Task: estimate the vdW-DF result for Si3C2Ge (I-4m2) (-1.6% uniaxial strain along [110]).
Answer: density of states within about 0.2 eV of the Fermi level 0.190 states/eV per atom

Task: estimate the rev-vdW-DF2 result for IrPtGe2 (Pmn21) (at 3 GPa).
Answer: density of states within about 0.2 eV of the Fermi level 0.149 states/eV per atom

Q: What does GFN1-xTB (tight binding) give for a sheet of NbMoS4?
A: The density of states within about 0.2 eV of the Fermi level is 0.811 states/eV per atom.

Q: What does r2SCAN give for half-Heusler ErNiSb (F-43m) (-1.5% biaxial strain in the (001) plane) (remark: doubtful)?
A: The density of states within about 0.2 eV of the Fermi level is 0.298 states/eV per atom and the spin polarisation near the Fermi level is -81.05 %.

Q: What does r2SCAN give for TiNi2Zn (Fm-3m)?
A: The density of states within about 0.2 eV of the Fermi level is 0.704 states/eV per atom and the mean Fermi velocity is 3.788 10⁵ m/s.

Task: estimate the optB88-vdW result for Cu3PAs (P-6m2).
Answer: density of states within about 0.2 eV of the Fermi level 0.796 states/eV per atom

Q: What does PBE give for TiRu3Al6 (Amm2) (at 5 GPa)?
A: The density of states within about 0.2 eV of the Fermi level is 0.405 states/eV per atom.

Q: What does PBE give for TiPtCuAl3 (Amm2)?
A: The density of states within about 0.2 eV of the Fermi level is 0.462 states/eV per atom.

Task: estimate the PBE result for Ag (Fm-3m).
Answer: density of states within about 0.2 eV of the Fermi level 0.274 states/eV per atom and mean Fermi velocity 13.93 10⁵ m/s

Task: estimate the LDA result for HfCrNO (R3m) (on the lattice of HfTiNO).
Answer: density of states within about 0.2 eV of the Fermi level 0.449 states/eV per atom, mean Fermi velocity 2.458 10⁵ m/s, spin polarisation near the Fermi level -75.87 % and largest spin moment on one atom 1.060 μB

Task: estimate the LDA+SOC result for Zr2TaNbN4 (P-6m2) (+1.5% biaxial strain in the (11-20) plane).
Answer: density of states within about 0.2 eV of the Fermi level 0.379 states/eV per atom

Q: What does r2SCAN give for HfMoSi (P3m1)?
A: The density of states within about 0.2 eV of the Fermi level is 0.489 states/eV per atom and the mean Fermi velocity is 4.112 10⁵ m/s.